We ran B3LYP-D4/C-PCM on the third intermediate in the aqueous cleavage of the Si-O bond of SiF3-OSi(OH)3 (a cluster model of SiO2) by water (helped by F⁻) (3 further explicit waters, etchant at 1 mol/L, associative path; at this point: adduct) and found that its Si-O bond distance (bond to the leaving group) is 1.979 Å. When the second intermediate along the reaction coordinate for Si–O cleavage by H$_{2}$PO$_{4}$⁻ in water (SiO$_{2}$ modeled as a Si(OSiH$_{3}$)$_{2}$(OH)-OH cluster) (3 further explicit waters, etchant at 1 mol/L, associative path; at this point: adduct) is calculated with B3LYP-D4/C-PCM, the Si-O bond distance (bond to the leaving group) is 2.013 Å. We ran B3LYP-D4/C-PCM on transition state 2 of the aqueous H$_{3}$O⁺ acid hydrolysis cleaving Si-O in Si(OSiH$_{3}$)(OH)$_{2}$-OSiH$_{3}$, a cluster representing SiO$_{2}$ (no further explicit waters, etchant at 1 mol/L, associative path; at this point: Si-O breaks) and found that its Si-O bond distance (bond to the leaving group) is 2.361 Å and its absolute value of the imaginary frequency is 129 cm-1. When the first transition state in the aqueous cleavage of the Si-O bond of Si(NH2)2(OH)-OSiH3 (a cluster model of silicon oxynitride) by OH⁻ with N(CH3)4⁺ (3 further explicit waters, etchant at 1 mol/L, its parts already together, associative path; at this point: Si-O forms) is calculated with B3LYP-D4/C-PCM, the Si-O bond distance (bond to the leaving group) is 1.665 Å, the absolute value of the imaginary frequency is 117 cm-1, the interatomic distance r(Si-O) for the developing bond is 2.602 Å and the angle between the incoming and leaving groups at the reaction center is 176 °.